{"compound": "trigonal SnSi3C4", "space_group": "P3m1, No. 156", "system": "ε_biax = +1.5% in the (0001) plane", "method": "PBE", "strain-induced change in total energy [meV atom⁻¹]": 7.440, "average in-plane normal stress (+ tensile, − compressive) [GPa]": 6.575}
{"compound": "Nb4C3N", "space_group": "Pmm2", "method": "PET-OMat-S (machine-learned potential)", "total energy with respect to the Fmm2-ordered phase [meV atom⁻¹]": -1.314}
{"compound": "Ge4SSe2Te", "space_group": "Pm", "system": "-0.75% uniaxial strain along [010]", "method": "rev-vdW-DF2", "calculated smallest valence-to-conduction band gap at the same k-point [eV]": 0.657}
{"compound": "Ge2BC2", "space_group": "I4/mmm", "method": "SevenNet-l3i5 (machine-learned potential)", "volume [Å^3/atom]": 11.2}